{"formula": "Zr4Cu4HgGe", "sg": "Cmmm", "xc": "SevenNet-0 (machine-learned potential)", "remark": "without LO-TO splitting", "maximum zone-center phonon frequency (no LO-TO splitting) [cm-1]": 245}
{"formula": "AuNi9In2", "sg": "Cmmm, #65", "case": "under 6 GPa pressure", "xc": "DFT-r2SCAN", "density of states within about 0.4 eV of the Fermi energy [states/eV per atom]": 0.932, "spin polarisation near the Fermi level [%]": -57.58, "maximum spin magnetic moment on a single atom [μB]": 0.497}
{"formula": "ordered MgSn0.5Si0.5N2", "sg": "I-4, #82", "xc": "DFT-PBEsol", "cell parameter a [angstrom]": 4.711, "unit-cell edge length c [angstrom]": 8.798, "theoretical density [g/cm^3]": 4.277, "mean nearest-neighbour (NN) spacing [angstrom]": 1.885, "shortest center-to-vertex distance in the N coordination polyhedron [angstrom]": 1.765, "first-shell N bond distance (max.) [angstrom]": 1.765}
{"formula": "GaAl2N3", "sg": "Cm, #8", "xc": "DFT-PBE", "orientationally averaged effective hole mass (harmonic average) [m_0]": 0.629}
{"formula": "Ba2CuWO6", "sg": "P4/mmm, #123", "case": "ordered P4/mmm structure with 33% unlike-atom pairs", "xc": "DFT-PBEsol", "remark": "doubtful", "density of states within about 0.4 eV of the Fermi energy [states/eV per atom]": 0.141, "relative energy E_rel (reference: Fm-3m ordering) [meV per atom]": 32.11}
{"formula": "ordered Sn0.5Ge0.5S", "sg": "Pmn2_1, #31", "xc": "HSE06@PBE", "computed band-gap energy [eV]": 1.3}
{"formula": "FeS2", "sg": "Pnnm, #58", "case": "at the lattice parameters of FeSe2", "xc": "DFT-PBEsol", "lowest zone-center optical phonon frequency (negative if imaginary) [cm-1]": 160.3}
{"formula": "hexagonal close-packed Ti", "xc": "DFT-PBE", "remark": "doubtful", "mean carrier speed at the Fermi energy [10⁵ m/s]": 2.533}
{"formula": "NbMoPt4Si6", "sg": "Pm, #6", "case": "-1.5% uniaxial strain parallel to [010]", "xc": "DFT-PBE", "density of states within about 0.4 eV of the Fermi energy [states/eV per atom]": 0.237, "E(ε) − E(0) [meV per atom]": 2.045, "σ_uniaxial (tensile > 0) [GPa]": -2.901}
{"formula": "Sc2AlN3", "sg": "C2/c, #15", "xc": "DFT-PBEsol", "shortest center-to-vertex distance in the Al coordination polyhedron [angstrom]": 2.088, "first-shell Al bond distance (max.) [angstrom]": 2.212}
{"formula": "MnSb2F12", "case": "nanosheet, -0.75% in-plane uniaxial strain perpendicular to the shortest lattice vector", "xc": "DFT-PBEsol", "maximum spin magnetic moment on a single atom [μB]": 4.135, "E(ε) − E(0) [meV per atom]": 0.069, "uniaxial stress (tension positive) [N/m]": -0.190}
{"formula": "Co5PdGe2Si", "sg": "Amm2, #38", "xc": "DFT-PBE", "net magnetic moment μ [Bohr magnetons per atom]": 0.5}
{"formula": "Ru6PdNiSi4", "sg": "Pm, #6", "case": "(001) biaxial strain, ε = -2.25%", "xc": "MACE-MPA-0 (machine-learned potential)", "E(ε) − E(0) [meV per atom]": 13.10, "average in-plane stress (tensile positive) [GPa]": -7.399}
{"formula": "HgCuC2O6", "sg": "R-3, #148", "xc": "revPBE", "remark": "doubtful: it includes the strain energy of another functional's geometry", "heat of formation [eV atom⁻¹]": -0.9}
{"formula": "Mg5CuO6", "sg": "C2/m, #12", "xc": "DFT-PBE", "theoretical density [g/cm^3]": 4.040, "mean nearest-neighbour (NN) spacing [angstrom]": 2.091, "cell parameter a [angstrom]": 12.99, "unit-cell parameter b [angstrom]": 3.027, "unit-cell edge length c [angstrom]": 6.043, "interaxial angle β in the conventional cell [deg]": 103.4}
{"formula": "B2NP", "sg": "R3m", "xc": "DFT (LDA)", "remark": "doubtful: the gap is so narrow that the bands may be inverted", "electron effective mass [m_0]": 0.40}